1. Cu2InGaSe2S2 (Fmm2): PBEsol+D3(BJ) (remark: doubtful: it includes the strain energy of another functional's geometry) energy of mixing from Cu2InGaS4 and Cu2InGaSe4 in the I-42m structure 5.839 meV/atom